First-principles data

At the binary-encounter-Bethe (BEB) theory on G0W0 levels//ωB97X-D3(BJ) level, gaseous AlMe(NEtMe) (name: (ethylmethylamido)(methyl)aluminium) (remark: not checked against measurements) shows a peak position of the electron-impact ionization cross section of 68 eV.
According to binary-encounter-Bethe (BEB) theory on G0W0 levels//ωB97X-D3(BJ), gaseous SiF(NH2)3 (name: triaminofluorosilane) (remark: not checked against measurements) has a peak position of the electron-impact ionization cross section of 82 eV.
At the binary-encounter-Bethe (BEB) theory on Hartree-Fock orbitals with an ωB97M-V threshold level, gaseous BH2(NiPr2) (name: (diisopropylamino)borane) (remark: not checked against measurements) shows a peak position of the electron-impact ionization cross section of 76 eV.
According to binary-encounter-Bethe (BEB) theory on G0W0 levels//ωB97X-D3(BJ), gaseous CHBrI (name: bromoiodomethyl radical) (remark: not checked against measurements) has a peak position of the electron-impact ionization cross section of 59 eV.